Tl-doped Si3Ge (P-4m2, 1.5×10²¹ cm⁻³, 12.5% of Ge sites substituted), ordered alloy, periodic dopants in charge state q = 0, undoped lattice parameters from r2SCAN, w/o SOC by LAK on r2SCAN geometries (remark: the same calculation in HSE06 missed its lab check) → hole optical effective mass along c from the rigid bands of the pristine host at equal carrier density 0.390 mₑ, optical effective mass perpendicular to the c axis of the undoped host in the rigid-band approximation at the same hole concentration 0.388 mₑ
MgO (Fm-3m), N on O's site next to N on O's site, charge -1, spin 1/2, about D2h symmetry, nucleus: Mg with 1 N at 2.09 Å and 5 O at 2.12 to 2.14 Å, 2.09 Å from the atom with the most spin, mean of 4 alike by PBEsol on HSE06 geometries → C_Q(²⁵Mg) -7.04 MHz, ∫(ρ↑ − ρ↓) dV over the atom's Voronoi cell -0.001 electrons
amorphous InGaZnO_x (In/Ga/Zn molar ratio 3/1/1), Ga atom (neighbours O at 1.81, 1.83, 1.89 and 1.91 Å; nearest metal Ga at 2.63 Å; 2.86 Å from the defect) at an O vacancy (charge +2; the missing O was bonded to 2 In, 1 Ga and 1 Zn; nearest metals Zn at 2.3 Å, In at 2.5 Å, In at 2.7 Å, Ga at 2.9 Å and In at 3.1 Å) by r2SCAN ΔSCF (remark: not checked against measurements; a learned potential made the glass; without the cell's charged background, about 0.2 eV higher per unit of positive charge) → Ga 2p core-level binding energy shift relative to the Ga average in the defect-free film 0.21 eV
V at the Σ19 (116)[1-10] symmetric tilt grain boundary in bcc Mo, substituting for Mo 3.3 Å from the boundary plane, one solute atom per 0.61 nm² by DFT-r2SCAN (remark: this method missed its lab check) → segregation energy relative to a substitutional site in bulk Mo (negative = favorable segregation) 0.02 eV
clean GaAs(110), F atom (bonded to Ga of the surface) of reacted XeF2 (split into Xe (with no bond to the surface), F (on Ga) and F (on As)), θ = 0.74 nm⁻² by HSE06 ΔSCF on r2SCAN+rVV10 geometries (remark: not checked against measurements; other products may be lower) → F 1s core-level shift (CLS) from the line of F bound to Xe in gas-phase XeF2 -3.15 eV
amorphous Ga-Zn-O with Ga:Zn = 5:1, O atom (neighbours Ga at 1.91 Å (which has 4 O), Ga at 1.93 Å (4 O), Ga at 2.00 Å (4 O); 2.1 Å from the defect) at an O vacancy (charge +2; the missing O was bonded to 3 Ga; nearest metals Ga at 1.9 Å, Ga at 2.8 Å, Ga at 2.9 Å, Ga at 3.1 Å and Ga at 3.6 Å), smeared by 1 eV, energy axis anchored to the peak position measured for ZnO by r2SCAN with a full core hole (remark: such values missed their lab check; a learned potential made the glass; includes a lasting rearrangement of the glass) → oxygen K-edge photoabsorption onset (defined by σ reaching 0.25 Mb) 532.53 eV, O K-edge XAS intensity-weighted average energy (IWAE, 528–548 eV) 538.46 eV, X-ray absorption peak energy E_p (O K edge, 1st of 2 peaks) 533.7 eV, O K-edge XAS peak position (peak 2 of 2) 542.0 eV
ordered Hf0.5Zr0.5O2 (Pc), W–H defect pair (W_Hf–H_i), net magnetization 2 μB (q = +1), 1 μB (q = 0), metastable geometry for q = +1 by DD-r2SCAN (remark: a lower electronic state was found; one vibration describes it poorly; such values missed their lab check) → Huang–Rhys factor for lattice relaxation after the charge-state change 0 → +1, evaluated in charge state +1 39, effective harmonic phonon energy of the q = +1 potential energy curve in the +1/0 configuration coordinate diagram 85 meV, effective harmonic phonon energy of the q = 0 potential energy curve in the +1/0 configuration coordinate diagram 92 meV
amorphous InGaZnO_x (In/Ga/Zn molar ratio 3/1/2), O atom (bonded to 1 In, 1 Ga and 1 Zn; 3.62 Å from the defect) at an O vacancy (charge +2; the missing O was bonded to 2 In and 1 Zn; nearest metals Zn at 2.2 Å, In at 2.3 Å, In at 2.4 Å, Zn at 2.7 Å and In at 3.0 Å) by DFT-r2SCAN (remark: not checked against measurements; a learned potential made the glass; includes a lasting rearrangement of the glass; without the cell's charged background, about 0.2 eV higher per unit of positive charge; with the core hole its sign may differ) → O 1s binding energy shift in the initial-state approximation, relative to the O mean in the pristine film -0.27 eV, change in the atom's initial-state O 1s binding energy on introducing the defect 0.01 eV
Sn on Ga's site near the interface of amorphous Al2O3 on β-Ga2O3(-201), 0.5 Å from interface 1 on the β-Ga2O3 side by TASK (remark: one site in one model; a metastable level in HSE06; the same calculation in HSE06 missed its lab check) → ε(0/-1) above the β-Ga2O3 valence band maximum 3.99 eV
tetragonal NbAl3 (I4/mmm), D0₂₂, compression along [001] with every stress except the axial one relaxed by DFT-r2SCAN (remark: not checked against measurements) → ideal compressive strength (first maximum of the true stress) 35.8 GPa, engineering compressive strain at the ideal compressive strength 14 %, ideal strength normalized by Young's modulus 0.128
InN (P63mc) with Te on 6.25% of the N sites (2.0×10²¹ cm⁻³), periodic array of neutral dopants, at the undoped r2SCAN lattice, no spin-orbit coupling by LAK on r2SCAN geometries (remark: not checked against measurements) → electron–dopant scattering potential (rms matrix element × cell volume) for states 0.55 Å⁻¹ apart and 1.44 eV from the band edge 74 eV Å³
BSG dielectric containing four boron atoms per 15 silicon atoms (represented by Si30B8O72), one N2 molecule by transition-state theory on r2SCAN+rVV10 (remark: not checked against measurements; the glass is a bond-switching model; may hold only below about 10^5 Pa; uncertain by an order of magnitude or more; a real film may be far more permeable) → log₁₀[P/(mol m⁻¹ s⁻¹ Pa⁻¹)] for the dilute gas at 25 °C, 5-cell median -27.3
bare zinc-blende ZnS(110), C atom (bonded to 3 H and O) of intact adsorbed MeOH, θ = 0.82 nm⁻² by HSE06 ΔSCF on r2SCAN+rVV10 geometries (remark: not checked against measurements) → C 1s ΔBE vs. C bonded to 3 H and O in MeOH gas -0.40 eV
α-cristobalite SiO2(101) with 4.9 single silanols per nm², those unreacted O-H bonds that were held in place (2 per cell) around the step O-Ru(C5H5)* + HCOOH → O-Ru(O2CH)* + CpH (earlier: RuCp2 binds at O-H and loses Cp as CpH), 1.6 nm² cell by finite-field PBEsol (remark: not checked against measurements; each bond is taken as a local mode) → total IR absorption intensity of these bonds' stretches in the step's initial state (E-field along the surface normal) 9 km/mol
reaction Ir(C2H4)2(acac)* → Ir(CH3C(O)CC(CH3)O)(C2H4)2* + H* on Ir(211) precovered with 7.7 O per nm², 1.82 nm² cell, acac: acetylacetonate by harmonic transition-state theory on optB88-vdW//rev-vdW-DF2 (remark: the same calculation in rev-vdW-DF2 missed its lab check on clean surfaces' barriers; may be too fast, as any rise to the separated fragments isn't counted) → lg(k_fwd/s⁻¹) at 200 °C -6.0, lg(k_fwd/s⁻¹) at 300 °C -2.9, lg(k_fwd/s⁻¹) at 400 °C -0.7, log10 of the reactive sticking coefficient at 300 °C, neglecting site blocking by the layer -1.2
Si0.5Ge0.5(100)-(2×1), with one H on each dimer atom, surface Si atom (bonded to 2 Si and Ge, and to Sn of the adsorbate; 0.1 Å below the adsorbate-free surface's top heavy atom) beside the adsorbed product of the step Si-H* + Sn(NMe2)4 → Si-Sn(NMe2)3* + HNMe2, coverage 0.82 per nm² by r2SCAN+rVV10 (remark: one random arrangement of the alloy; the product may have lower forms) → internuclear distance of the silicon-silicon bond 2.36 Å, d(Si–Ge) 2.47 Å, bond length between surface Si and adsorbate Sn 2.59 Å
reaction NH3* + O* → NH2* + OH* on the Al/Ru-terminated RuAl(110) surface by rev-vdW-DF2 (remark: the barrier may be too low, as DFT didn't follow the whole path) → N-H bond length in the transition state (breaking bond) 1.60 Å, TS H···O distance (bond formation) 1.06 Å, transition-state imaginary-mode wavenumber with immobile slab atoms, sign dropped 200 cm⁻¹, q_ads(TS), net Bader charge -1.15 e, ZPVE correction to the forward barrier height -0.12 eV
V_O–H complex near the interface of Al2O3 with In-terminated InP(001), 0.1 Å into the amorphous Al2O3 from interface 1, the upper cation-terminated (001) face of InP against Al2O3 by DFT-HSE06 (remark: one site in one model; includes a wider rearrangement of the stack; not checked against measurements) → H dissociation energy to an interstitial site 4.4 Å into a-Al2O3, E_F at the InP CBM (positive if bound) -0.63 eV
4H-SiC (P63mc), interstitial C next to interstitial C, 4H polytype, charge +1, Cs symmetry, local vibrational mode: the 3rd highest of 4, shared by the defect's C and C by HSE06 at r2SCAN's lattice → wave number within the harmonic approximation 1238 cm⁻¹
wurtzite AlN (P63mc), substitutional vanadium impurity at the Al site, minimum-energy configuration at every charge state by DFT-HSE06 (remark: not checked against measurements) → (+1/0) charge transition level above the VBM at -1.5% hydrostatic volume change 2.343 eV, (+1/0) charge transition level above the VBM at +1.5% hydrostatic volume change 2.259 eV, Fermi level above E_V at which the stable charge state changes between +1 and 0, with -2% biaxial strain in the (001) plane 2.568 eV, Fermi level above E_V at which the stable charge state changes between +1 and 0, with +2% biaxial strain in the (001) plane 2.027 eV, (+1/0) charge transition level above the VBM at -1% strain under uniaxial stress along [100] 2.360 eV, (+1/0) charge transition level above the VBM at +1% strain under uniaxial stress along [100] 2.243 eV
surface reaction SiHCl3_ad → SiCl3_ad + H_ad on Si-terminated Mo3Si(110) in the presence of 14.8 coadsorbed F per nm², slab cell with a surface area of 1.35 nm² by rev-vdW-DF2 (remark: the layer has a lower arrangement that the search missed; the surface itself rearranges; counts from the reactant's rearranged layer; the top may be too high, as its layer is in a higher form than the reactant's; may include a further rebuilding of the surface; the barrier may be too low, as DFT didn't follow the whole path) → Si-H bond length in the transition state (breaking bond) 1.91 Å, transition-state imaginary-mode wavenumber with immobile slab atoms, sign dropped 286 cm⁻¹, q_ads(TS), net Bader charge -0.18 e, ZPVE correction to the forward barrier height -0.07 eV
SiCl3N(CH3)2* → SiCl2N(CH3)2* + Cl* on the Si-terminated Mo5Si3(110) surface by RPBE//rev-vdW-DF2 (remark: the saddle is mainly another motion than the bond's breaking) → apparent activation barrier, referenced to the gas-phase reactant 1.19 eV
amorphous Ga-Zn-O with Ga:Zn = 1:2, Zn atom (bonded to 4 O; 3.54 Å from the defect) at interstitial H (charge -1; as H on metal; nearest metals Zn at 1.6 Å, Zn at 1.6 Å, Ga at 3.0 Å, Zn at 3.5 Å and Zn at 3.6 Å) by HSE06 on r2SCAN geometries (remark: such values missed their lab check; a learned potential made the glass; usually not the lowest form at this charge; includes a lasting rearrangement of the glass; the sign means little, as η is near 1) → zinc-67 quadrupolar coupling C_Q -17.3 MHz
amorphous In-Zn-O with In:Zn = 1:2, Zn atom (bonded to 5 O; 2.71 Å from the defect) at interstitial H (charge +1; as a hydroxyl; nearest metals Zn at 2.5 Å, Zn at 2.5 Å, Zn at 2.7 Å, Zn at 2.7 Å and In at 2.8 Å) by DFT-r2SCAN (remark: such values missed their lab check; a learned potential made the glass) → zinc-67 quadrupolar coupling C_Q 24.3 MHz, η (EFG) 0.64